crystal; case; theory; remark; result
N-substituted rutile TiO2 with interstitial hydrogen (8-f.u. supercell, 1 N_O, 1 H_i); most stable configuration found, fully relaxed cell, monoclinic Cm, parent rutile axes with a ≤ b, monodomain, constant strain, T = 0 K; r²SCAN+rVV10 with PBEsol's Born charges and ε∞; "this method missed its lab check; a very soft mode makes the permittivity uncertain along one axis; undoped rutile TiO2 comes out much too soft"; "mean static relative permittivity 207; zero-frequency relative permittivity along a 145; static permittivity in the b direction 182; εc(0) 295"
t-Hf0.5Zr0.5O2:Sc (P42/nmc) with 6.25% Sc on the cation sublattice and 1.56% charge-compensating V_O on the O sublattice; Hf15Zr15Sc2O63 SQS supercell, one configuration, matched to the polar phase's (001) plane at -2% biaxial strain, own lowest-energy orientation; r²SCAN+rVV10; this method missed its lab check; "mean static dielectric constant at fixed strain 40.1; out-of-plane static dielectric constant (constant strain, c axis in plane) 54.5; minimum principal value of the static relative permittivity tensor at fixed strain 18.8; middle eigenvalue of the static dielectric tensor at fixed strain 45.3; largest principal static dielectric constant at fixed strain 56.1"
P21/c monoclinic phase of ZrO2 with Ga dopants at 12.5% of cation sites and charge-neutralizing O vacancies at 3.12% of sites; Zr28Ga4O62 SQS supercell, one configuration, matched to the polar phase's (001) plane at +2% biaxial strain, own lowest-energy orientation; DFT (PBEsol); not checked against measurements; "mean static dielectric constant at fixed strain 21.6; clamped out-of-plane static permittivity, with the long and twofold axes both in the film plane 23.9; orientationally averaged ε∞ 5.18; minimum principal value of the static relative permittivity tensor at fixed strain 17.8; middle eigenvalue of the static dielectric tensor at fixed strain 22.7; largest principal static dielectric constant at fixed strain 24.1"
tetragonal ZrO2:Ce (P42/nmc, Ce at 6.25% of cations); Zr30Ce2O64 SQS supercell, one configuration, matched to the polar phase's (111) plane at +1% biaxial strain, own lowest-energy orientation; DFT-LDA; the same calculation in r2SCAN+rVV10 missed its lab check; "mean static dielectric constant at fixed strain 43.3; static εzz at fixed strain, z along the film normal and the fourfold axis at about 55° to z 34.8; minimum principal value of the static relative permittivity tensor at fixed strain 21.0; middle eigenvalue of the static dielectric tensor at fixed strain 45.7; largest principal static dielectric constant at fixed strain 63.2"
monoclinic (P21/c) Hf0.5Zr0.5O2 with Cr on 18.8% of the cation sites and compensating vacancies on 4.69% of the O sites; stress-free, one quasi-random Hf13Zr13Cr6O61 cell; DFT (PBEsol); the gap is narrow, which makes responses unsure; "mean static dielectric constant at fixed strain 19.6; minimum principal value of the static relative permittivity tensor at fixed strain 16.8; middle eigenvalue of the static dielectric tensor at fixed strain 21.0; largest principal static dielectric constant at fixed strain 21.1"
(001)-oriented SrTiO3/LaAlO3 perovskite superlattice; 3 and 1 cation planes in turn, stress-free, space group P4bm, pseudocubic axes a ≤ b, single domain at 0 K and fixed strain; r²SCAN+rVV10 with PBEsol's Born charges and ε∞; "this method missed its lab check; omits the quantum motion that keeps real SrTiO3 non-polar"; "mean static relative permittivity 101; out-of-plane εs 38.9; zero-frequency relative permittivity along a 133; static permittivity in the b direction 133; εc(0) 38.9"
rutile phase of TiO2; (101) film at -0.5% biaxial strain, space group P21/c, the ideal rutile cell's axes, single domain at 0 K and fixed strain; r²SCAN+rVV10 with PBEsol's Born charges and ε∞; "this method missed its lab check; functionals disagree over twofold along one direction; undoped rutile TiO2 comes out much too soft"; "mean static relative permittivity 271; static dielectric constant εs normal to the film plane 352; zero-frequency relative permittivity along a 233; static permittivity in the b direction 223; εc(0) 357"
tetragonal ZrO2:Ti (P42/nmc, Ti at 6.25% of cations); Zr30Ti2O64 SQS supercell, one configuration, matched to the polar phase's (111) plane at -3% biaxial strain, own lowest-energy orientation; DFT-LDA; the same calculation in r2SCAN+rVV10 missed its lab check; "mean static dielectric constant at fixed strain 32.8; static εzz at fixed strain, z along the film normal and the fourfold axis at about 55° to z 37.4; minimum principal value of the static relative permittivity tensor at fixed strain 19.5; middle eigenvalue of the static dielectric tensor at fixed strain 34.6; largest principal static dielectric constant at fixed strain 44.3"
P21/c-phase ZrO2 with 6.25% of the cation sites taken by Ga and 3.12% of the anion sites taken by F; zero external stress, random alloy modelled by one Zr30Ga2O62F2 SQS; HSE06 hybrid DFT; -; "mean static dielectric constant at fixed strain 18.8; minimum principal value of the static relative permittivity tensor at fixed strain 16.0; middle eigenvalue of the static dielectric tensor at fixed strain 19.9; largest principal static dielectric constant at fixed strain 20.6"
t-Hf0.5Zr0.5O2:Co (P42/nmc) with 3.12% Co on the cation sublattice and 1.56% charge-compensating V_O on the O sublattice; zero external stress, random alloy modelled by one Zr16Hf15CoO63 SQS; r²SCAN+rVV10; "this method missed its lab check; the cell is held, and may deform if free"; "mean static dielectric constant at fixed strain 61.4; minimum principal value of the static relative permittivity tensor at fixed strain 18.9; middle eigenvalue of the static dielectric tensor at fixed strain 77.7; largest principal static dielectric constant at fixed strain 87.6"
m-ZrO2 (P21/c); in-plane lattice fixed to the polar phase's (111) plane at -3% biaxial strain, most stable orientation of this phase; r²SCAN+rVV10; not checked against measurements; "mean static dielectric constant at fixed strain 20.4; static relative permittivity perpendicular to the film, strain fixed, long axis ~55° and twofold axis ~55° from the normal, normal in its acute angle 22.0; orientationally averaged ε∞ 4.95; minimum principal value of the static relative permittivity tensor at fixed strain 15.8; middle eigenvalue of the static dielectric tensor at fixed strain 20.7; largest principal static dielectric constant at fixed strain 24.7"
polar Pca2₁ phase of ZrO2 with 3.12 cat.% Y and 3.12 cat.% Nb; zero external stress, random alloy modelled by one Zr30YNbO64 SQS; DFT-LDA; -; "mean static dielectric constant at fixed strain 24.9; εa at fixed strain (static, long axis) 21.6; constant-strain static dielectric constant, b-axis component 27.2; κ along the polar axis c (static, fixed strain) 25.9"
anatase-phase TiO2 with 1 Ti replaced by Sc and 1 O replaced by Cl in a cell of 8 formula units; stress-free P1 cell, most stable atomic arrangement found, axes from the ideal anatase lattice (a ≤ b), evaluated for a single domain at 0 K with strain clamped; DFT (PBEsol); "the same calculation in r2SCAN+rVV10 missed its lab check; functionals give different space groups; the cell is polar, so this may be a frozen ferroelectric's response"; "mean static relative permittivity 60.0; zero-frequency relative permittivity along a 56.5; static permittivity in the b direction 96.2; εc(0) 27.5"
P42/nmc ZrO2 containing 6.25 cation% Y, compensating O vacancies on 1.56% and further uncompensated O vacancies on 3.12% of the O sites; zero external stress, random alloy modelled by one Zr30Y2O61 SQS; DFT (PBEsol); the same calculation in r2SCAN+rVV10 missed its lab check; "mean static dielectric constant at fixed strain 42.5; minimum principal value of the static relative permittivity tensor at fixed strain 23.9; middle eigenvalue of the static dielectric tensor at fixed strain 46.5; largest principal static dielectric constant at fixed strain 57.3"
tetragonal Hf0.5Zr0.5O2:Ge (P42/nmc, Ge at 18.8% of cations); zero external stress, random alloy modelled by one Hf13Zr13Ge6O64 SQS; HSE06 hybrid DFT; "the same calculation in r2SCAN+rVV10 missed its lab check; the tetragonal cell is distorted, and is tetragonal only on average"; "mean static dielectric constant at fixed strain 26.2; minimum principal value of the static relative permittivity tensor at fixed strain 16.9; middle eigenvalue of the static dielectric tensor at fixed strain 26.6; largest principal static dielectric constant at fixed strain 35.2"
anatase TiO2 with 1 In for Ti and 1 Sb for Ti in 8 formula units; lowest arrangement found, stress-free, space group P1, the ideal anatase cell's axes a ≤ b, single domain at 0 K and fixed strain; r²SCAN+rVV10 with PBEsol's Born charges and ε∞; "this method missed its lab check; the cell is polar, so this may be a frozen ferroelectric's response"; "mean static relative permittivity 48.4; zero-frequency relative permittivity along a 56.1; static permittivity in the b direction 65.5; εc(0) 23.5"